Calculated properties

Within mBEEF, Re2Mo2S5Te3 (space group P3m1, trigonal) is found to have a density of states within about 0.4 eV of the Fermi level of 0.416 states/eV per atom.